Calculated properties

When an In atom (bonded to 6 O at 2.14 to 2.26 Å) in amorphous mixed oxide of indium, gallium and zinc in the atomic proportions 3:1:1 (pristine structure from quench run 6) is calculated with LAK on r2SCAN geometries (remark: such values missed their lab check, which had only other elements; a learned potential made the glass; the sign means little, as η is near 1), the ¹¹⁵In NQCC (C_Q) is -182 MHz.
We ran rev-vdW-DF2 on r2SCAN+rVV10 geometries on one Zr atom on free-standing monolayer 1H-MoS2 with O in place of both S atoms of one column (remark: not checked against measurements; assumes that the spin changes freely) and found that its energy barrier for passing through the monolayer from the landing site is 2.63 eV.